First-principles data

## monoclinic AsBa4BiCl2 in P2/m
r2SCAN+rVV10 results
VB1–VB2 splitting: 0.17 eV

## orthorhombic Au2Si4Y3Zn2 in Immm
r²SCAN results
plasma frequency ωp: 4.01 eV
root-mean-square Fermi velocity: 6.19 ×10⁵ m/s
ρλ: 20.0 ×10⁻¹⁶ Ω m²
minimum plasma energy ħω_p: 3.76 eV
ωp,max: 4.28 eV
resistivity–mean free path product along the best axis: 17.8 ×10⁻¹⁶ Ω m²

## tetragonal AlCuSi2Sr in I-4m2
r²SCAN results
interband part of Im ε(ω) at a photon energy of 3 eV: 18
interband part of Im ε(ω) at a photon energy of 5 eV: 8.5

## monoclinic Ag2Ba6Pt in P2_1/c
r²SCAN results
atomic volume: 45.9 Å^3/atom